First-principles data

1. GaFe12Ge3 (space group Imm2), in the ferromagnetic phase: GGA-PBEsol cell volume per atom 11.5 Å3/atom
2. CuAu-type PtNi: GGA-PBEsol cell volume per atom 12.8 Å3/atom
3. C3H6N10Se3 (space group P1), at 2 GPa: rVV10 cell volume per atom 11.0 Å3/atom
4. ZnSr4 (space group I4/mmm), +1.2% (100) biaxial strain: BEEF-vdW cell volume per atom 46.2 Å3/atom